{"formula": "clean RuAl(110) surface", "case": "surface Ru atom (bonded to 6 Al and 4 Ru, and to W and Cl of the adsorbate; 0.2 Å above the adsorbate-free surface's top heavy atom; one of 2 alike) beside reacted WCl5 (split into Cl3W (on Al and Ru) and 2 × Cl (on Al and Ru)), adsorbed at a surface density of 1.00 × 10¹⁴ per cm²", "xc": "PBEsol ΔSCF on r2SCAN+rVV10 geometries", "remark": "its lab check passed, but had no case like this; its calibration, in a metal, may not carry over; other products may be lower", "Fermi-referenced Ru 3d5/2 XPS binding energy calibrated to a single measured peak [eV]": 279.44}
{"formula": "adsorbate-free Ru (0001) facet", "case": "surface Ru atom (bonded to 9 Ru, and to N of the adsorbate; 0.1 Å above the adsorbate-free surface's top heavy atom) beside intact adsorbed HNMe2, adsorbed at a surface density of 0.99 × 10¹⁴ per cm²", "xc": "RPBE ΔSCF on r2SCAN+rVV10 geometries", "remark": "its lab check passed, but had no case like this", "Fermi-referenced Ru 3d5/2 XPS binding energy calibrated to a single measured peak [eV]": 279.83, "Ru 3d5/2 BE shift from the substrate signal [eV]": -0.17}